Crystal & Case & Functional & Remark & Result \\
\hline
tetragonal (P42/nmc) Hf0.5Zr0.5O2 with Sc on 12.5% of the cation sites and compensating vacancies on 3.12% of the O sites & clamped to the polar phase's (001) plane at 0% biaxial strain, in its own lowest orientation, one quasi-random Hf14Zr14Sc4O62 cell & r2SCAN+rVV10 & - & mean Z* of Sc 3.91 e; mean Z* of Hf 5.24 e; mean Z* of Zr 5.34 e; mean Z* of O -2.64 e \\
ZrO₂ in the tetragonal P42/nmc phase with 12.5% scandium and 12.5% tantalum substitution on the cation sublattice & 0 GPa, Zr₂₄Sc₄Ta₄O₆₄ quasirandom supercell, single configuration & r2SCAN+rVV10 & - & mean Z* of Sc 4.08 e; mean Z* of Zr 5.45 e; mean Z* of Ta 6.18 e; mean Z* of O -2.68 e \\
wurtzite GaN with Sc on 50% of the cation sites, with the dopants confined to every second basal plane & stress-free, Ga24Sc24N48 cell & r2SCAN+rVV10 & - & average Born effective charge of Sc perpendicular to the c axis 3.17 e; mean transverse (Born) effective charge Z*T of Sc for displacement and polarization along c 3.24 e; average Born effective charge of Ga perpendicular to the c axis 2.79 e; mean transverse (Born) effective charge Z*T of Ga for displacement and polarization along c 2.81 e; average Born effective charge of N perpendicular to the c axis -2.98 e; mean transverse (Born) effective charge Z*T of N for displacement and polarization along c -3.02 e \\
monoclinic (P21/c) HfO2 with Sc on 6.25% of the cation sites and compensating vacancies on 1.56% of the O sites & clamped to the polar phase's (001) plane at -2% biaxial strain, in its own lowest orientation, one quasi-random Hf30Sc2O63 cell & r2SCAN+rVV10 & - & mean Z* of Sc 3.89 e; mean Z* of Hf 5.12 e; mean Z* of O -2.56 e \\
monoclinic (P21/c) Hf0.5Zr0.5O2 with Sc on 6.25% of the cation sites and compensating vacancies on 1.56% of the O sites & clamped to the polar phase's (111) plane at -2% biaxial strain, in its own lowest orientation, one quasi-random Hf15Zr15Sc2O63 cell & r2SCAN+rVV10 & the monoclinic phase is strongly distorted & mean Z* of Sc 3.91 e; mean Z* of Hf 5.17 e; mean Z* of Zr 5.27 e; mean Z* of O -2.61 e \\
polar orthorhombic (Pca21) ZrO2 with Sc on 3.12% of the cation sites and F on 1.56% of the anion sites & stress-free, one quasi-random Zr31ScO63F cell & r2SCAN+rVV10 & - & mean Z* of Sc 4.00 e; mean Z* of Zr 5.36 e; mean Z* of O -2.68 e; mean Z* of F -1.55 e \\
Sc-doped tetragonal (P42/nmc) ZrO₂ with Sc on 6.25% of cation sites and compensating vacancies on 1.56% of O sites & coherent with the (111) plane of the polar phase at -1% biaxial strain, in its own most stable orientation, one SQS supercell (Zr₃₀Sc₂O₆₃) & r2SCAN+rVV10 & - & mean Z* of Sc 3.99 e; mean Z* of Zr 5.42 e; mean Z* of O -2.71 e \\
polar orthorhombic (Pca21) ZrO2 with Sc on 6.25% of the cation sites, compensating vacancies on 1.56% of the O sites and uncompensated vacancies on 1.56% of the O sites & stress-free, one quasi-random Zr30Sc2O62 cell & r2SCAN+rVV10 & - & mean Z* of Sc 4.02 e; mean Z* of Zr 5.29 e; mean Z* of O -2.69 e \\
Sc-doped tetragonal (P42/nmc) Hf₀.₅Zr₀.₅O₂ with Sc on 12.5% of cation sites and compensating vacancies on 3.12% of O sites & 0 GPa, Hf₁₄Zr₁₄Sc₄O₆₂ quasirandom supercell, single configuration & r2SCAN+rVV10 & - & mean Z* of Sc 3.91 e; mean Z* of Hf 5.28 e; mean Z* of Zr 5.37 e; mean Z* of O -2.66 e \\
HfO₂ in the tetragonal P42/nmc phase with 3.12% scandium and 3.12% tantalum substitution on the cation sublattice & 0 GPa, Hf₃₀ScTaO₆₄ quasirandom supercell, single configuration & r2SCAN+rVV10 & the cell is held, and may deform if free & mean Z* of Sc 4.02 e; mean Z* of Hf 5.28 e; mean Z* of Ta 6.14 e; mean Z* of O -2.63 e \\
Sc,F-codoped monoclinic HfO₂ (P21/c) with Sc on 6.25% of cation sites and F on 3.12% of anion sites & 0 GPa, Hf₃₀Sc₂O₆₂F₂ quasirandom supercell, single configuration & r2SCAN+rVV10 & - & mean Z* of Sc 3.93 e; mean Z* of Hf 5.11 e; mean Z* of O -2.55 e; mean Z* of F -1.51 e \\
polar orthorhombic (Pca21) HfO2 with Sc on 12.5% of the cation sites and compensating vacancies on 3.12% of the O sites & (111) film at -2% biaxial strain, one quasi-random Hf28Sc4O62 cell & r2SCAN+rVV10 & - & mean Z* of Sc 3.94 e; mean Z* of Hf 5.15 e; mean Z* of O -2.58 e \\
ZrO₂ in the tetragonal P42/nmc phase with 3.12% scandium and 3.12% niobium substitution on the cation sublattice & 0 GPa, Zr₃₀ScNbO₆₄ quasirandom supercell, single configuration & r2SCAN+rVV10 & - & mean Z* of Sc 4.10 e; mean Z* of Zr 5.46 e; mean Z* of Nb 6.14 e; mean Z* of O -2.72 e \\
P42/nmc tetragonal HfO₂:(Sc,F), Sc on 3.12% of cation sites, F on 1.56% of anion sites & 0 GPa, Hf₃₁ScO₆₃F quasirandom supercell, single configuration & r2SCAN+rVV10 & - & mean Z* of Sc 3.95 e; mean Z* of Hf 5.26 e; mean Z* of O -2.63 e; mean Z* of F -1.60 e \\